Calculated properties

DFT-LDA run on Ca2Mn4N2AsP (Amm2) (remark: not the ground state; doubtful: it includes the strain energy of another functional's geometry) finished: excess enthalpy over a mechanical mixture of Cmcm CaMn2NP and Cmcm CaMn2NAs = -2.003 meV per atom